Relaxed structures from a DFT study of interstitial O near the interface of amorphous HfO2 on amorphous InGa3Zn2O8

They can include metastable forms and reference structures, such as a clean host or a free molecule. Learned potentials proposed many of the starting structures, and made any amorphous part.

A periodic cell (Ga60Hf80In20O321Zn40), relaxed in HSE06:
521
Lattice="11 11 0 -11 11 0 0 0 25.96" pbc="T T T"
O -4.713 8.381 0.003
O 6.3 8.373 0.008
Ga 0.882 15.823 0.147
Ga 0.859 4.857 0.176
O 0.622 1.332 0.389
O 1.326 12.308 0.4
Ga -9.201 9.327 0.546
Ga 1.799 9.368 0.569
O 4.505 5.754 0.734
O -6.707 10.986 0.654
O 4.276 10.993 0.655
O 4.507 16.747 0.726
O 0.517 8.068 0.824
O 0.583 18.971 0.77
O -0.737 5.846 0.949
O -7.548 8.457 0.904
O 3.444 8.467 0.912
O -0.734 16.805 0.927
Zn -6.26 12.896 0.978
Zn 4.752 12.887 0.998
In -1.269 2.44 1.099
In -1.365 13.427 1.057
O -3.321 9.942 1.335
O 7.692 9.959 1.319
O 1.816 5.503 1.668
O -3.82 5.859 1.709
Zn -3.766 11.82 1.735
Zn 7.279 11.852 1.702
O 1.827 16.442 1.661
O -3.822 16.85 1.707
Zn -3.928 7.965 1.788
Zn 7.076 7.954 1.785
In -1.238 9.822 1.827
In 9.759 9.819 1.836
O -10.006 10.326 1.927
O 0.998 10.376 1.969
Ga -6.518 9.767 2.085
Ga 4.476 9.779 2.092
Ga -9.62 12.273 2.134
O -4.815 13.616 2.147
O 6.223 13.615 2.139
Zn -5.312 15.579 2.083
Zn 5.705 15.579 2.078
O -7.87 13.013 2.179
Ga 0.506 17.723 2.239
Ga 0.494 6.768 2.258
Ga 1.488 12.26 2.329
O 3.207 13.041 2.285
O -1.955 18.774 2.332
O 0.575 3.012 2.401
In 3.455 6.761 2.44
O -1.972 7.784 2.359
O 0.527 13.896 2.373
In 3.461 17.762 2.433
Ga -2.108 5.615 2.535
O -1.694 11.858 2.48
O 9.332 11.863 2.478
O -2.124 14.707 2.542
Ga -2.107 16.592 2.522
O -2.103 3.727 2.555
Zn 2.6 3.832 2.697
Zn 2.651 14.855 2.687
O -5.799 8.073 2.868
O 5.199 8.081 2.867
O -5.257 11.04 3.003
O 5.765 11.039 2.998
O 1.711 7.838 3.142
O 1.699 18.816 3.127
O 4.208 4.907 3.367
O -7.697 10.158 3.446
O 4.236 15.928 3.374
O 3.299 10.194 3.451
O -0.403 16.731 3.52
O -0.411 5.787 3.551
Zn -3.475 13.861 3.615
Zn 7.546 13.877 3.622
Ga -9.518 9.626 3.716
Ga 1.481 9.62 3.746
Zn -6.983 11.998 3.7
Zn 4.112 11.996 3.775
Ga 0.15 15.002 3.845
Ga 0.147 4.061 3.887
O -0.714 9.64 3.989
O -0.722 20.636 3.981
O -9.843 11.735 4.066
O 1.163 11.723 4.155
O -2.821 6.048 4.299
O -2.804 17.039 4.289
In -1.961 7.955 4.499
Ga -4.277 10.631 4.48
Ga 6.758 10.626 4.468
In -0.94 11.779 4.513
In 10.078 11.79 4.505
O 1.888 15.231 4.527
In -1.954 18.945 4.485
O 1.882 4.261 4.567
Ga -5.574 7.86 4.713
Ga 5.429 7.863 4.71
O -3.922 8.87 4.689
O 7.093 8.861 4.668
O 3.465 6.892 4.887
O 8.02 11.947 4.946
O 3.446 17.887 4.887
O -0.762 2.954 5.04
O -2.998 11.943 4.953
O -0.761 13.938 5.034
O -4.404 14.564 5.093
O 6.597 14.563 5.098
Ga 3.442 5.048 5.156
Ga 3.433 16.046 5.152
O -7.328 12.941 5.282
O 3.687 12.929 5.339
Ga -3.779 16.187 5.547
Ga -3.787 5.19 5.556
O 1.6 9.275 5.596
O 1.594 20.282 5.571
O -5.115 6.426 5.722
O 5.901 6.43 5.713
O -5.151 11.222 5.984
O 5.87 11.209 5.971
In -9.11 12.231 6.015
Ga 2.757 8.01 6.14
In 1.902 12.227 6.072
Ga 2.745 19.017 6.128
Zn -5.947 13.9 6.165
Zn 5.061 13.919 6.191
O -6.443 8.682 6.334
O 4.569 8.681 6.335
O -1.275 18.889 6.442
O -1.278 7.893 6.455
O -0.2 0.318 6.554
O -0.209 11.314 6.577
Zn 0.007 9.31 6.707
Zn 0.003 20.313 6.683
Ga -0.556 3.391 6.807
O 4.063 4.526 6.83
Ga -3.579 12.087 6.769
Ga 7.438 12.085 6.764
Ga -0.561 14.397 6.797
O 4.044 15.531 6.832
Ga -6.278 10.362 7.118
Ga 4.74 10.363 7.113
O 1.044 2.623 7.318
O -0.46 5.135 7.297
O -3.055 5.179 7.272
O 1.037 13.636 7.329
O -0.461 16.141 7.284
O -3.055 16.181 7.267
Zn -5.348 7.229 7.417
Zn 5.662 7.219 7.414
O -7.992 10.986 7.382
O 3.024 10.972 7.405
O -1.914 2.319 7.577
Ga -1.879 6.604 7.62
O -4.692 13.318 7.571
O -1.92 13.329 7.572
O 6.32 13.309 7.574
Ga -1.88 17.607 7.613
O 2.049 7.417 7.721
O 2.036 18.43 7.713
O -2.711 10.762 7.796
O 8.305 10.751 7.784
O -3.602 7.641 8.228
O 7.404 7.641 8.225
Ga 9.909 11.64 8.197
Ga -1.108 11.656 8.2
Zn 0.923 5.889 8.285
Zn 0.919 16.893 8.278
O -5.234 10.384 8.61
O 5.78 10.388 8.605
In -3.314 3.601 8.679
O 0.418 9.787 8.673
In -3.317 14.605 8.675
O 0.398 20.807 8.66
Ga 4.208 4.666 8.766
Ga 4.2 15.671 8.77
O -6.461 6.658 8.891
O 4.546 6.652 8.888
Ga -3.559 9.406 8.856
Ga 7.446 9.407 8.852
Ga -8.809 10.334 8.904
Ga 2.202 10.322 8.925
Zn 1.778 2.652 9.021
Zn 1.774 13.659 9.031
O -0.804 6.889 9.212
Zn -5.534 12.541 9.185
Zn 5.474 12.531 9.184
O -7.23 13.875 9.153
O 3.768 13.875 9.151
O -0.805 17.893 9.205
Ga 2.846 18.39 9.446
Ga 2.853 7.38 9.456
O 6.008 15.638 9.546
O 2.373 5.458 9.6
O -7.55 9.177 9.584
O 3.46 9.165 9.604
O -4.988 15.635 9.556
O 2.368 16.461 9.594
Ga -0.277 8.682 10.019
O -9.048 11.776 9.971
O 1.953 11.777 9.975
O -1.1 11.99 10.03
O 9.902 11.988 10.028
Ga -0.28 19.689 10.011
O -2.053 9.314 10.124
O 8.945 9.316 10.123
O -3.825 13.057 10.09
O 7.176 13.056 10.097
In -4.679 6.637 10.19
In 6.32 6.637 10.193
O -2.137 4.157 10.443
O -2.136 15.16 10.438
O -4.574 8.828 10.479
O 6.426 8.827 10.479
O 1.338 7.821 10.606
O 1.335 18.831 10.595
Ga -1.447 5.863 10.68
Ga -6.134 9.885 10.669
Ga 4.87 9.88 10.685
Ga -1.447 16.866 10.674
O 1.123 3.146 10.759
O -6.175 11.705 10.772
O 4.826 11.699 10.769
O 1.12 14.15 10.764
Ga -2.695 11.941 11.011
Ga 8.31 11.939 11.013
Zn -10.518 11.451 11.132
Zn 0.48 11.45 11.134
O -2.856 6.853 11.167
In -7.687 12.997 11.207
In 3.32 12.997 11.204
O -2.855 17.854 11.165
Ga 1.843 4.804 11.405
Ga 1.843 15.809 11.403
Zn -3.75 14.481 11.565
Zn 7.255 14.477 11.572
O 3.531 4.017 11.697
O -0.024 5.324 11.689
Ga -3.047 8.808 11.674
Ga 7.953 8.806 11.675
O 3.533 15.02 11.69
O -0.023 16.331 11.684
O 0.095 9.602 11.847
O 0.094 20.606 11.845
O -5.904 6.67 11.871
O 5.092 6.67 11.873
In -0.708 3.146 12.039
In -0.711 14.148 12.035
O -3.307 10.69 12.203
O 7.697 10.687 12.204
O -6.468 9.375 12.384
O 4.541 9.378 12.4
Ga 4.725 5.055 12.529
Ga 1.141 8.037 12.494
O -2.625 13.104 12.495
O 8.378 13.1 12.5
Ga 4.726 16.057 12.528
Ga 1.142 19.044 12.486
O 0.003 1.293 12.821
O 2.111 6.321 12.821
O 0.006 12.298 12.822
O 2.113 17.328 12.81
O -8.173 11.957 12.93
O 2.833 11.958 12.926
O -4.783 15.104 12.976
O 6.217 15.105 12.974
Zn -5.297 8.06 13.19
Zn 5.703 8.053 13.199
O 1.278 3.719 13.34
O 1.283 14.731 13.339
O -0.401 7.411 13.404
O -3.391 8.246 13.362
O 7.608 8.244 13.361
O -0.401 18.42 13.398
Zn -0.604 10.418 13.464
Zn 10.4 10.418 13.468
Zn -7.533 10.228 13.625
Zn 3.464 10.228 13.632
O -1.29 4.206 13.805
O -1.29 15.212 13.797
Hf 0.256 5.525 13.868
Hf 0.255 16.534 13.86
O 2.117 19.626 14.046
Hf 1.576 1.943 14.11
O 2.117 8.619 14.053
Hf -3.577 11.803 14.088
Hf 7.427 11.797 14.091
Hf 1.586 12.955 14.102
O 4.296 5.244 14.372
O 4.301 16.249 14.371
Zn -2.073 7.469 14.532
Zn -2.072 18.476 14.532
Hf 3.182 6.928 14.711
O -2.066 10.687 14.722
O 8.94 10.683 14.729
O -5.26 13.021 14.72
O 5.746 13.02 14.716
Hf 3.187 17.937 14.703
O -6.071 7.947 14.968
O 4.923 7.938 14.974
Hf -5.273 15.013 15.048
Hf 5.733 15.013 15.044
O -10.458 10.797 15.062
O 0.534 10.78 15.056
O -4.862 10.619 15.278
O 6.137 10.613 15.275
O -2.51 13.139 15.324
O 8.487 13.131 15.334
O 1.662 5.681 15.362
O 1.66 16.7 15.351
O -7.689 10.585 15.523
O 3.305 10.589 15.528
O -7.957 13.45 15.504
O 3.054 13.455 15.497
O -3.675 5.053 15.582
O -0.922 5.951 15.608
O -3.686 16.061 15.581
O -0.927 16.959 15.6
O 0.418 2.191 15.768
Hf -1.866 4.092 15.8
O 0.438 13.174 15.764
Hf -1.878 15.103 15.787
Hf -1.045 11.851 16.098
Hf 9.952 11.85 16.11
Hf -6.388 11.986 16.121
Hf 4.618 11.983 16.118
O -3.038 7.902 16.159
Hf -9.415 9.462 16.153
Hf 1.577 9.455 16.151
O -3.039 18.903 16.157
Hf -4.829 8.862 16.437
Hf 6.167 8.856 16.439
O 2.703 7.673 16.601
O 2.715 18.687 16.593
O -0.002 8.11 16.713
O 0.001 19.117 16.708
O -5.589 14.938 17.035
O 5.42 14.94 17.03
O -0.047 15.115 17.031
O -0.042 4.122 17.052
Hf 0.68 6.203 17.074
Hf 0.675 17.204 17.065
Hf 1.832 2.995 17.156
Hf 1.838 13.989 17.151
O -5.514 7.18 17.546
O -0.894 10.384 17.491
O 10.099 10.389 17.509
O 5.48 7.18 17.553
O -5.059 12.194 17.63
O 5.961 12.196 17.618
O -2.554 4.279 17.706
O -2.566 15.273 17.696
Hf -1.864 19.494 17.749
Hf -4.149 5.62 17.801
Hf -1.863 8.495 17.75
Hf -4.163 16.616 17.81
O -1.472 1.84 17.885
O -6.052 9.697 17.933
O -3.511 9.691 17.92
O 4.941 9.705 17.926
O 7.485 9.682 17.917
O -8.837 10.106 17.887
O 2.166 10.079 17.89
O -1.474 12.829 17.872
O -7.506 12.878 17.893
O 3.509 12.872 17.883
O 2.171 4.838 18.014
O 2.173 15.84 17.989
Hf -7.314 8.076 18.434
Hf 3.674 8.087 18.44
O 1.046 1.787 18.562
O 1.058 12.775 18.551
O -2.759 6.847 18.681
O -2.768 17.841 18.678
Hf -5.728 13.829 18.809
Hf 5.295 13.832 18.8
Hf -0.942 3.653 18.897
O -0.245 5.774 18.906
Hf -0.956 14.647 18.873
O -0.255 16.768 18.887
O 1.656 7.53 19.006
O 1.658 18.517 18.981
Hf -4.595 10.927 19.239
Hf 6.415 10.931 19.227
Hf -0.937 11.411 19.243
Hf 10.075 11.43 19.256
Hf -8.338 11.504 19.32
Hf 2.687 11.492 19.304
O -4.929 15.754 19.425
O 6.08 15.765 19.413
O -0.868 8.454 19.558
O -0.869 19.423 19.551
O 3.83 6.454 19.675
O 3.833 17.447 19.664
O -4.095 13.086 19.811
O 6.926 13.093 19.806
Hf 1.772 5.64 19.922
Hf 1.779 16.629 19.903
O -6.386 11.931 19.996
O 4.644 11.923 19.981
O -7.739 9.41 20.09
O 3.266 9.422 20.097
O -2.636 10.807 20.132
O 8.372 10.801 20.126
O -2.15 4.524 20.249
O -10.222 10.772 20.157
O 0.777 10.798 20.159
O -2.158 15.513 20.24
O 0.719 3.915 20.326
O 0.729 14.906 20.267
Hf -1.54 6.502 20.44
O -1.142 13.083 20.433
O -6.819 14.441 20.434
O 4.209 14.438 20.423
Hf -1.541 17.486 20.429
O -1.136 2.088 20.466
Hf 0.954 8.789 20.536
Hf 0.962 19.764 20.512
O 6.159 9.741 20.946
O -4.85 9.76 20.962
O -8.661 12.616 21.132
O 2.392 12.619 21.079
Hf 4.723 5.322 21.179
Hf 4.742 16.319 21.167
O 0.405 6.804 21.274
O -2.925 7.704 21.325
Hf -3.407 14.268 21.284
Hf 7.615 14.265 21.29
O 0.407 17.779 21.256
O -2.927 18.678 21.326
Hf 0.546 2.32 21.547
Hf 0.573 13.283 21.45
O 2.647 5.602 21.748
O 2.653 16.579 21.731
Hf -2.851 9.645 21.838
Hf 8.123 9.619 21.812
Hf -6.625 9.049 21.857
Hf 4.379 9.043 21.863
O -0.716 20.484 21.933
O -4.363 4.91 21.971
O -5.699 7.183 22.003
O 5.3 7.176 22.014
O -0.713 9.509 21.966
Hf -6.809 13.005 21.994
Hf 4.221 12.996 21.982
O -4.385 15.9 21.984
O 2.277 19.425 22.142
O 2.287 8.443 22.154
O -1.87 5.703 22.445
O -1.882 16.672 22.45
O -6.813 10.962 22.515
O 4.239 10.954 22.516
O -4.801 13.147 22.501
O 6.233 13.142 22.508
Hf -3.757 6.683 22.926
O -6.785 14.969 22.898
O 4.252 14.969 22.879
Hf -3.763 17.665 22.934
O -2.312 2.831 22.951
O -2.356 13.828 22.956
O 0.454 3.484 23.148
Hf 1.623 6.779 23.077
O 0.499 11.91 23.09
O 0.416 14.472 23.058
Hf 1.629 17.751 23.059
O 0.423 0.937 23.242
O -3.761 8.706 23.503
O 7.234 8.686 23.5
O 8.686 10.737 23.507
O -2.306 10.778 23.531
Hf -0.324 21.142 23.749
Hf -0.297 10.191 23.803
Hf -1.373 4.405 23.892
O 3.15 12.702 23.943
Hf -1.366 15.381 23.885
O 0.303 19.177 23.946
O 0.298 8.209 23.962
O -6.717 8.924 24.004
O 4.313 8.929 24.011
O -7.853 12.709 24.031
O 3.106 6.37 24.403
Hf -3.932 13.193 24.4
Hf 7.091 13.2 24.411
O 3.108 17.368 24.388
O 0.313 5.797 24.515
O -5.203 5.97 24.459
O 5.794 5.955 24.472
Hf -7.089 10.857 24.548
Hf 3.904 10.861 24.545
Hf 1.239 13.196 24.529
O 0.302 16.762 24.493
Hf 1.252 2.188 24.673
O -2.499 6.513 24.703
O -4.952 11.303 24.651
O 6.076 11.301 24.691
O -2.504 17.496 24.708
Hf 4.124 4.493 24.771
Hf 4.145 15.487 24.752
O 1.943 10.189 24.909
O -9.093 10.269 24.954
O -2.99 3.918 25.076
Hf 7.498 9.948 25.148
O -2.93 14.869 25.137
Hf -3.51 9.964 25.157
Hf -6.365 7.457 25.344
Hf -0.82 7.364 25.395
Hf 4.637 7.462 25.356
O -5.594 14.017 25.397
O 5.395 13.993 25.4
O 2.327 14.838 25.371
Hf -0.812 18.338 25.387
O -0.339 3.503 25.541
O 2.32 3.828 25.471
O -1.439 9.373 25.526
O -0.275 14.428 25.546
O -1.388 20.387 25.528
Zn -3.8 5.491 25.805
O 0.03 11.886 25.843
Zn -3.796 16.452 25.804
O -2.885 12.249 25.909
O 8.209 12.287 25.891
